First-principles data

The neutral v(Pd) defect in Ca8 Pd6 Sr1 (space group R-3, No. 148) (30-atom supercell, referenced to the pure elements) was studied in DFT (LDA) (remark: doubtful: it includes the strain energy of another functional's geometry), where its formation energy equals 1.68 eV. Within DFT (LDA), the neutral v(S) defect (site 1 of 6) in Hg4 S3 Se1 (space group P3m1, No. 156) (48-atom supercell, referenced to the pure elements) (remark: doubtful: it includes the strain energy of another functional's geometry) is found to have a formation energy of 1.79 eV. The neutral I(Mo) defect in I1 Mo3 Se3 (space group R-3, No. 148) (28-atom supercell, referenced to the pure elements) was studied in DFT-PBEsol, where its formation energy equals 4.19 eV. The neutral v(Al) defect (next to 9 Al and 2 Mn) in Al12 Co1 Mn1 (space group Amm2, No. 38) (28-atom supercell, referenced to the pure elements) was studied in DFT-PBEsol, where its formation energy equals 1.63 eV. Within r2SCAN+rVV10, the neutral Sn(i) defect in Ga1 Ni1 Sn1 (space group F-43m, No. 216) (24-atom supercell, referenced to the pure elements) is found to have a formation energy of 3.17 eV. Within DFT-HSE06, the neutral v(In) defect (next to 1 Ga, 4 In and 7 Mg) in Ga1 In5 Mg4 (space group P-1, No. 2) (30-atom supercell, referenced to the pure elements) (remark: doubtful: it includes the strain energy of another functional's geometry) is found to have a formation energy of 0.59 eV. The neutral v(Si) defect (site 2 of 5) in C3 Ge5 Si5 Sn3 (space group Pm, No. 6) (32-atom supercell, referenced to the pure elements) was studied in rev-vdW-DF2 (remark: doubtful: it includes the strain energy of another functional's geometry), where its formation energy equals 2.09 eV. The neutral v(Hf) defect (next to 6 C) in C4 Hf3 N2 Zr3 (space group P-3m1, No. 164) (36-atom supercell, referenced to the pure elements) was studied in DFT-HSE06 (remark: doubtful: it includes the strain energy of another functional's geometry), where its formation energy equals 8.68 eV. The neutral v(Cu) defect in a sheet of Cu1 O4 S1 (24-atom supercell, referenced to the pure elements) was studied in MACE-MPA-0 (machine-learned potential), where its formation energy equals 1.92 eV. The neutral N(i) defect in tetragonal CsO2 (supercell size: 24 atoms, chemical potential limit: Cs-rich) was studied in DFT-r2SCAN, where its formation energy equals -1.08 eV. The neutral v(Tc) defect in B20 TcSi (supercell size: 32 atoms, chemical potential limit: Tc-rich) was studied in DFT-HSE06 (remark: doubtful: it includes the strain energy of another functional's geometry), where its formation energy equals 2.58 eV. The neutral Mg(Zr) defect (site 5 of 5) in Hf1 Mg3 Zr12 (space group P4/mmm, No. 123) (32-atom supercell, referenced to the pure elements) was studied in r2SCAN+D3(BJ)-ATM, where its formation energy equals 0.38 eV. The neutral Hf(Ta) defect in Hf1 N4 Ta1 Zr2 (space group P-6m2, No. 187) (32-atom supercell, referenced to the pure elements) was studied in PET-MAD-S 1.6 (machine-learned potential), where its formation energy equals -1.25 eV. A neutral Pd vacancy in LaPdMnGe2 (space group I-4m2) (25-atom cell, from the pure elements) was studied in PET-OMat-S (machine-learned potential), where its formation energy equals 1.91 eV. The neutral v(F) defect (10-fold site) in β1-K2ThF6 (27-atom supercell, referenced to the pure elements) was studied in DFT-PBEsol, where its formation energy equals 6.36 eV. The neutral v(Ga) defect in C3 Ga2 Hf5 (space group C2/m, No. 12) (30-atom supercell, referenced to the pure elements) was studied in r2SCAN+D3(BJ) (remark: doubtful: it includes the strain energy of another functional's geometry), where its formation energy equals 3.12 eV. Within MS-B86bl, the neutral v(Se) defect in Cd1 S2 Se1 Zn2 (space group R3m, No. 160) (24-atom supercell, referenced to the pure elements) is found to have a formation energy of 1.54 eV. Within vdW-DF2, the neutral Sc(i) defect in Cu2 Fe1 Sc8 (space group C2/m, No. 12) (33-atom supercell, referenced to the pure elements) (remark: doubtful: it includes the strain energy of another functional's geometry) is found to have a formation energy of 2.47 eV. The neutral Ni(Au) defect in Au1 Ni4 Tb1 (space group F-43m, No. 216) (24-atom supercell, referenced to the pure elements) was studied in DFT-HSE06 (remark: doubtful: it includes the strain energy of another functional's geometry), where its formation energy equals -3.84 eV. The neutral v(Al) defect (site 4 of 4) in Al4 As1 Sb3 (space group P3m1, No. 156) (72-atom supercell, referenced to the pure elements) was studied in r2SCAN+SOC (remark: doubtful: it includes the strain energy of another functional's geometry), where its formation energy equals 2.51 eV. The neutral v(Mg) defect in Ge2 I6 Mg1 (space group P-1, No. 2) (36-atom supercell, referenced to the pure elements) was studied in LAK (remark: doubtful: it includes the strain energy of another functional's geometry), where its formation energy equals 3.70 eV. Within DFT-HSE06, a neutral Al vacancy in Fe2GaAl (space group P4/mmm) (32-atom cell, from the pure elements) (remark: doubtful: it includes the strain energy of another functional's geometry) is found to have a formation energy of 0.33 eV. Within DFT-HSE06, the neutral Cu(i) defect in Ba1 Cr1 O6 Se1 (space group C2, No. 5) (27-atom supercell, referenced to the pure elements) (remark: doubtful: it includes the strain energy of another functional's geometry) is found to have a formation energy of -0.97 eV. The neutral N(i) defect in Ba1 K1 O6 Ta2 (space group Fm-3m, No. 225) (30-atom supercell, referenced to the pure elements) was studied in DFT-HSE06 (remark: doubtful: it includes the strain energy of another functional's geometry), where its formation energy equals 3.14 eV. Within DFT-HSE06, the neutral v(Zr) defect (14-fold site) in Al2 Sn1 Zr5 (space group Fmmm, No. 69) (32-atom supercell, referenced to the pure elements) (remark: doubtful: it includes the strain energy of another functional's geometry) is found to have a formation energy of 2.54 eV. A neutral Cs vacancy in CsAgF3 (space group Cmmm) (30-atom cell, from the pure elements) was studied in DFT-HSE06 (remark: doubtful: it includes the strain energy of another functional's geometry), where its formation energy equals 5.02 eV. The neutral Cu(Ge) defect in Cd1 Cu2 Ge1 Se4 (space group Pc, No. 7) (32-atom supercell, referenced to the pure elements) was studied in DFT-HSE06 (remark: doubtful: it includes the strain energy of another functional's geometry), where its formation energy equals 2.19 eV. The neutral Li(i) defect in Cu1 In5 Se8 (space group C2, No. 5) (28-atom supercell, referenced to the pure elements) was studied in DFT-PBEsol (remark: doubtful), where its formation energy equals -0.63 eV. The neutral v(Ba) defect in Au6 Ba2 Pd1 Si1 (space group R-3m, No. 166) (30-atom supercell, referenced to the pure elements) was studied in PET-OMAD-S (machine-learned potential), where its formation energy equals 3.28 eV. Within DFT-PBEsol, the neutral v(O) defect (site 3 of 3) in Mg5 O6 Zn1 (space group P-3m1, No. 164) (48-atom supercell, referenced to the pure elements) is found to have a formation energy of 5.31 eV. Within r2SCAN+rVV10, the neutral v(P) defect (next to 2 B) in B3 Ga1 N2 P2 (space group Cm, No. 8) (32-atom supercell, referenced to the pure elements) is found to have a formation energy of 1.60 eV. Within MS0, the neutral N(i) defect in C1 Hf3 N4 Zr2 (space group C2/m, No. 12) (30-atom supercell, referenced to the pure elements) (remark: doubtful: it includes the strain energy of another functional's geometry) is found to have a formation energy of 3.26 eV.